Calculated properties

Task: estimate the r2SCAN result for Pb3HfSn2O9 (space group Cmmm) (at a pressure of 6 GPa).
Answer: harmonic average of the effective mass of holes over crystal directions 0.590 mₑ

Task: estimate the PBE+D3 result for In3GaAl3As7 (space group R3m).
Answer: calculated Eg 0.15 eV

Q: What does PBE give for a two-dimensional (2D) nanosheet of vanadium disulfide?
A: The D(E) averaged from about 0.2 eV below to about 0.2 eV above EF is 0.796 states/eV per atom.

Task: estimate the PBE result for rock-salt ZrN (space group Fm-3m).
Answer: single-crystal elastic constant C44 121.0 GPa
In experiments on ZrN (Fm-3m), the C44 is 138 GPa (rock salt).

Task: estimate the PET-OMat-S (machine-learned potential) result for HfNb3Si4 (space group Pm).
Answer: bulk modulus B0 178 GPa

Q: What does GW (G0W0 from PBEsol) give for CdPtH6 (space group R-3) (at 3 GPa)?
A: The calculated Eg is 2.24 eV.

Task: estimate the optB88-vdW result for MgCdTe2 (space group P3m1) (at a pressure of 4 GPa).
Answer: conduction-band effective mass 0.12 mₑ

Task: estimate the r2SCAN result for Ga4Al2PAs5 (space group Cm) (+3% biaxial strain in the (100) plane).
Answer: harmonic average of the effective mass of holes over crystal directions 0.176 mₑ

Q: What does PBE give for MgZnO2 (space group P4/mmm) (-1.6% uniaxial strain along [110])?
A: The strain-induced change in total energy is 1.492 meV atom⁻¹ and the stress along the uniaxial loading direction (positive for tension) is -2.953 GPa.

Q: What does LDA give for a sheet of AuAlSe2?
A: The calculated smallest direct gap is 0.940 eV.

Q: What does PBEsol give for Nb2CAs MAX phase ((0001)-plane biaxial strain: +2.4%)?
A: The D(E) averaged from about 0.2 eV below to about 0.2 eV above EF is 0.326 states/eV per atom, the strain-induced change in total energy is 15.88 meV atom⁻¹ and the mean in-plane stress (negative in compression) is 7.781 GPa.

Task: estimate the PET-OMAD-S (machine-learned potential) result for La2Pd2ZnSn (space group Pc) (under biaxial strain of +2.4% in the (100) plane, other dimensions fixed).
Answer: strain-induced change in total energy 11.60 meV atom⁻¹ and mean in-plane stress (negative in compression) 3.171 GPa